Computed values

| Crystal | Space group | System | Functional | Remark | Result |
|---|---|---|---|---|---|
| La<sub>4</sub>B<sub>2</sub>N<sub>5</sub> | C2/m | - | r²SCAN | - | elongation of the equilibrium crystal habit 1.16; flatness of the Wulff construction 1.061; Wulff area ratio A<sub>hkl</sub>/A<sub>total</sub> for the dominant form 29 %; mean surface energy of the equilibrium morphology 1.14 J/m2; nanoparticle formation energy (size 5 nm) -1.389 eV per atom; equilibrium morphology sphericity 0.92 |
| Ni<sub>3</sub>La<sub>2</sub>Ge | P-6m2 | - | r²SCAN | - | bulk modulus B<sub>0</sub> 92 GPa |
| Mg<sub>3</sub>Si<sub>2</sub>Se<sub>6</sub>(10-10) surface | P-31c | slab: large | the study of adsorption in HSE06 (starting from r²SCAN+rVV10's structures) | - | adsorption energy E<sub>ads</sub> of CO calculated with the HSE06 hybrid functional -0.32 eV |
| SnCd<sub>8</sub>Hg<sub>3</sub>S<sub>12</sub> | P1 | gap: HSE06, wavelength: 589, thickness: 500 | r²SCAN | - | calculated Kane parameter E<sub>p</sub> for the transition across the lowest direct bandgap 0.70 eV |
| InSc<sub>3</sub>S<sub>6</sub> | C2/c | - | r²SCAN+rVV10 | - | elastic shear modulus 39 GPa; Young modulus 96 GPa |
| Cd<sub>2</sub>MgTe<sub>3</sub> | Cc | - | DD-RSH-CAM with spin-orbit coupling | - | calculated energy gap 2.35 eV |
| SnZrO<sub>4</sub> | P2/c | neutral O vacancy, O-rich conditions | r²SCAN | - | energy of formation 4.62 eV |
| YZr4N6 | Cmcm | - | r²SCAN | - | volume 12.8 Å³/atom |
| Ac<sub>4</sub>GeTe<sub>3</sub> | Cmmm | - | PBEsol | - | elastic shear modulus 28 GPa; Young modulus 71 GPa |
| Ga<sub>3</sub>Co<sub>8</sub>Fe<sub>4</sub>Ge | R-3m | - | r²SCAN | - | E<sub>form</sub> of the lowest-energy stoichiometric antisite pair -0.08 eV |
| Mg3TeSe2 | P-3m1 | - | r²SCAN+rVV10 | - | mass density 4.48 g/cm^3; formation energy with respect to competing phases 42 meV/atom; cohesive energy (E<sub>coh</sub>) 3.51 eV per atom |
| ZrGd<sub>2</sub>O<sub>5</sub> | C2/c | - | HSE06 | - | calculated minimum vertical gap between the valence and conduction bands 4.77 eV; mass density 7.20 g/cm^3; formation energy with respect to competing phases 65 meV/atom |
| Cd<sub>4</sub>MgSe<sub>5</sub> | I-4 | interstitial Cl | the study of a defect (r²SCAN+rVV10, against HSE06's band edges) | - | mid-gap defect formation energy in the most favourable chemical-potential limit 2.21 eV; interstitial E<sub>f</sub> at E<sub>F</sub> = E<sub>g</sub>/2 (elemental chemical potential) 0.30 eV |
| YF3 | P-3c1 | - | HSE06 | - | calculated minimum vertical gap between the valence and conduction bands 10.02 eV; calculated fundamental gap including spin–orbit effects 10.01 eV |
| MgCoSi2 | Cmcm | (010) surface | RPBE | on (010), with the saddle 0.33 eV below the gas | RPBE activation energy for H<sub>2</sub>O dissociation from the gas phase 0.00 eV |
| Ga<sub>7</sub>Sr<sub>2</sub>Ge | P-4m2 | - | r²SCAN+rVV10 | - | mass density 5.85 g/cm^3; formation energy with respect to competing phases 24 meV/atom; cohesive energy (E<sub>coh</sub>) 3.37 eV per atom; electronic DOS g(E<sub>F</sub>) 0.21 per eV per atom |
| Ba3Sn2 | P4/mbm | (211) surface | r²SCAN+rVV10 | - | surface energy σ 0.60 J/m2 |
| AlHf<sub>2</sub>(111) surface | I4/mcm | - | PBEsol | - | surface energy σ 2.07 J/m2 |
| Al<sub>2</sub>MnGe(010) surface | Cmcm | - | r²SCAN | - | work function 4.09 eV |
| cadmium perrhenate (CdRe<sub>2</sub>O<sub>8</sub>) | P-3m1 | - | r²SCAN | - | calculated energy gap 4.73 eV |
| In<sub>3</sub>RbO<sub>5</sub> | Pnma | - | HSE06 | - | calculated energy gap 3.05 eV |
| CdLaO(102) surface | P4/nmm | - | r²SCAN | - | surface energy σ 0.62 J/m2 |
| Rb<sub>3</sub>KTe<sub>2</sub>O<sub>6</sub> | P-3m1 | - | HSE06 | - | calculated energy gap 4.72 eV |
| Sn<sub>4</sub>Bi<sub>2</sub>Se<sub>7</sub> | C2/m | - | HSE06 with spin-orbit coupling | - | calculated energy gap 0.00 eV |
| SnBeAg<sub>2</sub>Se<sub>4</sub> | I-42m | - | HSE06 | - | calculated minimum vertical gap between the valence and conduction bands 0.73 eV |
| Ga<sub>2</sub>SiSe | I-42d | - | HSE06 | - | calculated minimum vertical gap between the valence and conduction bands 1.92 eV |
| YSc3O6 | P21/m | - | r²SCAN+rVV10 | - | mass density 4.65 g/cm^3; formation energy with respect to competing phases 29 meV/atom; cohesive energy (E<sub>coh</sub>) 7.30 eV per atom |
| Al<sub>9</sub>In<sub>8</sub>ScAg<sub>18</sub>O<sub>36</sub> | P-3m1 | - | r²SCANh | - | calculated energy gap 2.10 eV |
| LiHgAsO4 | Pnma | (100) surface, against: GaAs | HSE06, as a correction to r²SCAN+rVV10 | - | HSE06 ionization potential 7.37 eV; depth of the HSE06 conduction band minimum below the vacuum level 4.88 eV |
| copper bismuth oxide (Bi<sub>2</sub>CuO<sub>4</sub>) | P4/ncc | (112) surface | r²SCAN+U | - | surface energy σ 0.60 J/m2 |
| nickel tellurite (NiTeO<sub>3</sub>) | Pnma | (110) surface | r²SCAN+U+rVV10 | - | surface energy σ 0.87 J/m2 |
| Nb<sub>9</sub>RhSe<sub>20</sub> | P-1 | - | r²SCAN+rVV10 | - | heat of formation -0.91 eV per atom |